{"compound": "Si2CN4", "space_group": "Aea2", "system": "Rh on Si's site, with chemical potentials relative to the elements of 0 eV for Rh and -2.98 eV for Si", "method": "r²SCAN with HSE06 band edges", "remark": "the host itself is unstable; the chemical potentials are unsure; an unsure finite-size correction; not checked against measurements", "formation energy with Fermi level at valence band top (charge -3) [eV]": 15.47, "formation energy with Fermi level at valence band top (charge -4) [eV]": 20.70, "formation energy with Fermi level at valence band top (charge -5) [eV]": 26.95}
{"compound": "bare GaN(10-10)", "system": "Si atom (bonded to 4 F, and to N of the surface) of intact adsorbed SiF4, coverage 1.01 per nm²", "method": "r²SCAN ΔSCF on r²SCAN+rVV10 geometries", "remark": "not checked against measurements; partly dissociated, with a bond stretched by over 18%", "core-level Si 2p3/2 binding-energy shift (relative to Si bonded to 4 F in gaseous SiF4) [eV]": -3.25, "initial-state part of the Si 2p3/2 shift (relative to Si bonded to 4 F in gaseous SiF4) [eV]": -0.83, "final-state (screening) part of the Si 2p3/2 shift (relative to Si bonded to 4 F in gaseous SiF4) [eV]": -2.42}
{"compound": "the transition state of the gas-phase ligand exchange AlH(CH3)2 + SnCl4 → AlH(CH3)Cl + Sn(CH3)Cl3", "system": "singlet path", "method": "ωB97X-D3(BJ)", "magnitude of the imaginary frequency [cm-1]": 94, "total Hirshfeld charge on the first reactant's atoms [e]": -0.14}
{"compound": "amorphous indium gallium zinc oxide with an atomic ratio of In:Ga:Zn = 3:2:1", "system": "In atom (bonded to 5 O; 2.98 Å from the defect) at interstitial H (charge -1; as H on metal; nearest metals In at 1.8 Å, Ga at 2.5 Å, Zn at 2.7 Å, In at 3.0 Å and Ga at 3.1 Å)", "method": "DFT (r2SCAN)", "remark": "such values missed their lab check, which had only other elements; a learned potential made the glass; usually not the lowest form at this charge", "quadrupole coupling C_Q of ¹¹⁵In [MHz]": 124, "field-gradient asymmetry η": 0.83}
{"compound": "monoclinic zirconia", "system": "Ge–vacancy defect pair (GeZr–VO), charge -1, spin 1/2, on the O site with 3 Zr at a mean 2.09 Å, about C1 symmetry, nucleus: Ge with 2 O at 1.88 to 1.93 Å, part of the defect and with the most spin", "method": "r²SCAN on HSE06 geometries", "remark": "the isotropic part lacks core polarization", "isotropic ⁷³Ge hyperfine coupling a [MHz]": -246, "axial ⁷³Ge hyperfine coupling b (A∥ = a + 2b) [MHz]": -23.9}
{"compound": "I adsorbed on clean Ge(100)-p(2×2) with tilted dimers, 12.5 atoms/nm²", "system": "removal of one surface atom as GeI4(g), 1.28 nm^2 surface supercell", "method": "r²SCAN+rVV10", "remark": "not checked against measurements; a lower structure may exist; a rebuilt layer, which a real surface needn't reach; an upper bound", "removal energy (at the easiest site found, with any ligands taken from the surface) [eV]": 1.96}
{"compound": "sublimation 1/2 Al2(C11H21N3Si2)2(Me)2(s) → AlC12H24N3Si2(g) (C11H21N3Si2 has SMILES C[Si](C)(C)N=c1cccc([N-][Si](C)(C)C)[n-]1)", "system": "P21/c phase, molecular solid, 4 formula units in each primitive cell", "method": "rev-vdW-DF2", "remark": "this method missed its lab check on differences between like compounds; this functional's sublimation energies depend on the pseudopotentials", "static sublimation energy (no vibrations) [kJ/mol]": 328.3, "sublimation enthalpy at 298 K (estimated as the static energy minus 2RT) [kJ/mol]": 323.4}
{"compound": "ordered Hf0.5Zr0.5O2", "space_group": "P-1, #2", "system": "Be atom occupying a Zr lattice site (BeZr), chemically ordered alloy, elemental reservoirs (Δμi = 0 for all species)", "method": "hybrid DFT (HSE06)", "remark": "a hybrid suits this metal reservoir poorly; not checked against measurements", "formation energy with Fermi level in mid gap [eV]": 5.72, "most stable charge with Fermi level in mid gap [e]": -2, "formation energy with Fermi level at valence band top (charge -2) [eV]": 11.17}
{"compound": "Cl_ad on the Se-terminated surface of free-standing monolayer MoSSe (Janus 2H)", "method": "hybrid DFT (HSE06)", "remark": "not checked against measurements", "binding energy of the free neutral atom to the sheet (positive if bound) [eV]": 0.68}
{"compound": "hexagonal ruthenium (Ru)", "space_group": "P6_3/mmc, #194", "system": "decohesion at a (0001) layer of interstitial hydrogen atoms, Γ_H = 7.9 nm⁻² (1 per 2 primitive 2D cells), cell charge q = 0, cleaved between atomic planes spaced by 2.13 Å", "method": "r²SCAN+rVV10 on r²SCAN geometries", "change in the relaxed work of separation per H atom (its segregation energy from the crystal to the new surface, negative if it embrittles) [eV]": -0.97, "relative change in the relaxed work of separation (from the pure crystal's) [%]": -18.9}
{"compound": "*CH2CH2I → *CH2CHI + *H over Pt(111)", "method": "rev-vdW-DF2", "remark": "not checked against measurements", "reaction energy (each species adsorbed separately) [eV]": -0.23}
{"compound": "H-covered 4H-SiC(000-1) face (H:C = 1:1 in the top layer) after 12.2 H per nm² are replaced by Br", "system": "0.98 nm^2 surface supercell", "method": "r²SCAN+rVV10", "remark": "a rebuilt layer, which a real surface needn't reach; on the hexagonally stacked one of this polytype's two terraces; this method missed its lab check on level shifts", "highest occupied level of the slab's upper half (relative to vacuum) [eV]": -4.08, "lowest unoccupied level of the slab's upper half (relative to vacuum) [eV]": -3.51}